Calculated properties

crystal  case  functional  remark  smallest-magnitude principal value of the ¹¹⁵In hyperfine tensor [MHz]  ¹¹⁵In A-tensor principal component (middle in magnitude) [MHz]  ¹¹⁵In HFC tensor principal value of greatest magnitude [MHz]
c-In2O3  hydrogen–vacancy defect pair (H_i–V_In), charge -1, spin 1/2, on the In site with 6 O at a mean 2.19 Å, about C1 symmetry, nucleus: In with 6 O at 2.09 to 2.21 Å, 2.18 Å from the atom with the most spin  HSE06  this charge is never the stable one; the isotropic part lacks core polarization  -98.4  -101  -109